DFT results

[GGA-PBEsol] MgZn5O6 (space group P-3m1) (remark: doubtful): static permittivity = 23.0
[N12] Li2BaSrP2 (space group P-3m1) (remark: doubtful): static permittivity = 30.2